Simulation summary

| Formula | Space group | System | Functional | Remark | Result |
|---|---|---|---|---|---|
| monoclinic zirconia | - | ruthenium on the zirconium site, charge -1, spin 1/2, about C1 symmetry, nucleus: Ru with 6 O at 1.99 to 2.23 Å, part of the defect and with the most spin | r2SCAN on HSE06 geometries | not checked against measurements; the sign means little, as η is near 1 | quadrupolar coupling constant of ruthenium-101 128 MHz |
| fluorinated ZnO(10-10) surface of wurtzite, 11.9 F per nm² | - | surface O atom (bonded to 2 Zn, and to Si of the adsorbate; 1.5 Å below the adsorbate-free surface's top heavy atom) beside reacted SiHCl3 (split into Cl2HSi (on O) and Cl (on Zn)), adsorbed at a surface density of 0.75 × 10¹⁴ per cm² | r2SCAN+rVV10 | the surface is metastable, as it has a lower form; other products may be lower | smallest bond length d(O–Zn) 1.93 Å; max. O-Zn bond distance 1.99 Å; r(O_surf–Si_ads) 1.63 Å |
| ZB indium phosphide | - | sodium on the indium site, charge -2, atom: In with 4 P at 2.50 to 2.58 Å, 4.2 Å from the defect | DFT (r2SCAN) | - | ground-state Bader charge of In 0.83 e; Bader charge difference Δq of In (defective minus pristine crystal) -0.01 e |
| polar orthorhombic (Pca21) Hf0.5Zr0.5O2 with Zn on 3.12% of the cation sites and compensating vacancies on 1.56% of the O sites | - | (111) film at 0% biaxial strain, one quasi-random Zr16Hf15ZnO63 cell, lowest unconstrained path found for polarization reversal in 32 formula units | DFT-PBEsol | not checked against measurements | energy barrier for polarization reversal 37.2 meV per formula unit |
| a-HfO$_{2}$/ML-WS$_{2}$ | - | Hf atom (bonded to 5 O at 2.07 to 2.17 Å and 1 Hf at 3.42 Å; 1.9 Å from the defect's centre; 5.0 Å into the amorphous HfO2 from the interface) at an O vacancy (charge 0; 3.2 Å into the amorphous HfO2 from the interface) in a stack | HSE06 ΔSCF on HSE06+D3(BJ) geometries | atoms' shifts narrowly missed their lab check; one small model of the interface; the frozen core made Hf's shifts 21% too large in test molecules | Hf 4f binding energy shift relative to the average inside the defect-free amorphous HfO$_{2}$ -0.60 eV |
| (10-10) surface of AlN with one OH group bonded to each outermost aluminum and one hydrogen atom to each outermost nitrogen | - | band of the bend of OH bonded to Al and Hf (the higher in wavenumber of 2 such; one mode per cell) at the reacting site after the step O-H* + Hf(NMe2)4 → O-Hf(NMe2)3* + HNMe2, cell covering 0.9 square nanometres | DFT-PBEsol | the product may have lower forms | harmonic vibrational frequency 1030 cm⁻¹ |
| a-InGaO (In:Ga = 1:1) | - | O atom (neighbours Ga at 1.85 Å (which has 4 O), Ga at 1.89 Å (4 O), In at 2.15 Å (3 O); 3.87 Å from the defect) at an O vacancy holding one H (charge 0; as H on metal; the missing O was bonded to 3 In and 1 Ga; nearest metals Ga at 2.1 Å, In at 2.5 Å, In at 2.7 Å, In at 3.2 Å and In at 3.2 Å) | HSE06 on r2SCAN geometries | not checked against measurements; a learned potential made the glass; this form is never the stable one in HSE06 | isotropic hyperfine interaction constant of the ¹⁷O nucleus -51.9 MHz; oxygen-17 principal hyperfine parameter A of smallest magnitude -41.7 MHz; intermediate-magnitude principal value of the ¹⁷O hyperfine tensor -42.2 MHz; principal value of A(¹⁷O) with the largest magnitude -71.8 MHz |
| 8-formula-unit perovskite CaTiO$_{3}$ cell containing 2 In in place of Ti and 1 vacant O site | - | stress-free P1 cell, most stable ordering found, pseudocubic frame with a ≤ b ≤ c | PBEsol on r2SCAN+rVV10 geometries | not checked against measurements | average Born effective charge of Ca along the a axis 2.40 e; mean Born effective charge Z*$_{bb}$ of Ca 2.49 e; mean Ca Born charge Z* parallel to the c axis 2.43 e; average Born effective charge of In along the a axis 3.84 e; mean Born effective charge Z*$_{bb}$ of In 3.24 e; mean In Born charge Z* parallel to the c axis 4.04 e |
| SiH$_{2}$Cl$_{2}$* → SiH$_{2}$Cl* + Cl* on a NiSi(111) slab (Ni/Si-terminated) with a preadsorbed Cp coverage of 1.9 nm⁻² | - | 1.54 nm² of surface per periodic cell | rev-vdW-DF2 | this method missed its lab check on clean surfaces' barriers; an adsorbed state may be short-lived; getting through the layer probably has a higher barrier; only an estimate, as no saddle converged | E$_{a}$ from the adsorbed reactant 0.04 eV |
| MoO$_{2}$F$_{2}$* on C$_{2}$H$_{5}$-precovered Mo(110), 3.6 C$_{2}$H$_{5}$ nm⁻² | - | 1.12 nm² of surface per periodic cell | rev-vdW-DF2 | - | minimum Mo-Mo bond length between adsorbate and surface 2.45 Å; shortest interfacial O–Mo bond, adsorbate O to surface Mo 2.05 Å; d$_{max}$(Mo-F) within the adsorbate 1.94 Å; d$_{max}$(Mo-O) within the adsorbate 1.99 Å |
| CF$_{2}$ adsorbed on GaN(0001) with 3/4 ML F (three F per four top Ga atoms) | - | associative (non-dissociative) adsorption at 0.95 nm⁻² | r2SCAN+rVV10 | not checked against measurements; the slab has an unscreened polarization field; a bond of the surface opens | adsorption energy (negative if bound) -2.28 eV |
| zirconium (Zr) | P6$_{3}$/mmc | vacancy-mediated zinc diffusion, on the Zr sublattice, in a pair with one Zr vacancy | DFT (r2SCAN) | - | magnetic moment of Zn in the lowest-energy state 0.01 μ_B; defect relaxation volume in the ground state -19.9 Å³; shortest Zn-Zr distance in the lowest-energy state 3.06 Å |